Computed values

[r2SCAN] ordered InTe₀.₂₅Se₀.₂₅S₀.₅, free-standing 2D crystal, -2% uniaxial strain in its plane, at right angles to a shortest lattice vector: in-plane transverse strain = 0.596 %
[PBEsol] HfZrSn2Se8, sheet, +1.2% uniaxial strain along a shortest lattice vector: in-plane transverse strain = -0.306 %
[PBEsol] ordered W₀.₅Mo₀.₅Se₂, free-standing 2D crystal, -0.75% uniaxial strain in its plane, at right angles to a shortest lattice vector: in-plane transverse strain = 0.147 %
[PBE] ordered Hf₀.₅Ti₀.₅SeTe, free-standing 2D crystal, +1% uniaxial strain along a shortest lattice vector: in-plane transverse strain = -0.211 %
[PBEsol] TaAlSe₂Te₂, free-standing 2D crystal, -1.5% uniaxial strain along a shortest lattice vector: in-plane transverse strain = 0.342 %
[PBEsol] As₂S₃, free-standing 2D crystal, -1% uniaxial strain in its plane, at right angles to a shortest lattice vector: in-plane transverse strain = 0.974 %
[PBEsol] WSeTe, sheet, +2% uniaxial strain in its plane, at right angles to a shortest lattice vector: in-plane transverse strain = -0.297 %
[PBE] PtHf₂S₅Se, free-standing 2D crystal, +1% uniaxial strain in its plane, at right angles to a shortest lattice vector: in-plane transverse strain = -0.138 %
[PBEsol] PtZrS₄, free-standing 2D crystal, -2% uniaxial strain in its plane, at right angles to a shortest lattice vector: in-plane transverse strain = 0.267 %
[PBEsol] GeSe, free-standing 2D crystal, +2.4% uniaxial strain along a shortest lattice vector: in-plane transverse strain = -1.552 %
[PBE] ordered Hf₀.₅Zr₀.₅SeTe, free-standing 2D crystal, +1% uniaxial strain along a shortest lattice vector: in-plane transverse strain = -0.209 %
[PBE] ordered In₀.₇₅Ga₀.₂₅Se, free-standing 2D crystal, +4.8% uniaxial strain in its plane, at right angles to a shortest lattice vector: in-plane transverse strain = -1.042 %
[PBEsol] NaSbSeTe, sheet, +2.4% uniaxial strain along a shortest lattice vector: in-plane transverse strain = -1.188 %
[PBEsol] MoTiTe₄, free-standing 2D crystal, -2% uniaxial strain along a shortest lattice vector: in-plane transverse strain = 0.222 %
[PBEsol] ZnSnSSe, free-standing 2D crystal, +2% uniaxial strain in its plane, at right angles to a shortest lattice vector: in-plane transverse strain = -0.538 %
[PBEsol] ordered Cd₀.₅Zn₀.₅F₂, free-standing 2D crystal, +1.2% uniaxial strain along a shortest lattice vector: in-plane transverse strain = -0.424 %